[HSE03] HfSSe, atomically thin sheet: conduction band minimum below the vacuum level = 4.89 eV
[DFT-PBE] AgCd2CCl in Imma, orthorhombic, Cm order: ΔH_f = 0.27 eV per atom